{"formula": "amorphous GeS2 network", "case": "reaction S-S + H2 → S-H + H-S of one molecule with one S-S bond, at one 2.06 Å bond picked for a low transition state, for a low product and as typical, with the attacked S bonded to 1 S and 1 Ge, and the leaving S to 1 S and 1 Ge at an angle of 101° to the bond", "xc": "r²SCAN+rVV10", "remark": "not checked against measurements; a learned potential made the glass", "ΔE(free molecule + empty glass → pre-reaction complex) [eV]": -0.11}